First-principles data

## amorphous InGaZnO4, Zn atom (bonded to 5 O; 3.40 Å from the defect) at interstitial H (charge -1; as H on metal; nearest metals Ga at 1.6 Å, Zn at 1.8 Å, Ga at 2.9 Å, In at 3.0 Å and Ga at 3.2 Å)
r2SCAN meta-GGA results
remark: not checked against measurements; a learned potential made the glass; usually not the lowest form at this charge; without the cell's charged background, about 0.2 eV higher per unit of positive charge; with the core hole its sign may differ
Zn 1s binding energy shift in the initial-state approximation, relative to the Zn mean in the pristine film: -0.04 eV
defect-induced initial-state shift in the Zn 1s binding energy of the same atom: -0.08 eV